At the HSE06 hybrid DFT level, RaMgS₂ in Pmmn shows a theoretical least direct gap of 3.42 eV, a theoretical band gap with spin-orbit coupling of 3.40 eV and a theoretical least direct gap with spin-orbit coupling of 3.40 eV.